DFT results

compound & method & shortest bond between an Ir atom of the adsorbate and an Ir atom of the surface [Å] & shortest C-Ir distance (adsorbate C, surface Ir) [Å] & d(C–C) in the adsorbate [Å] & longest iridium-carbon bond length in the adsorbate [Å] & longest carbon-oxygen bond length in the adsorbate [Å] \\
\hline
Ir(CH2CHCH2)(CO)2* on Ir(211) & rev-vdW-DF2 & 2.73 & 2.02 & 1.48 & 2.14 & 1.18 \\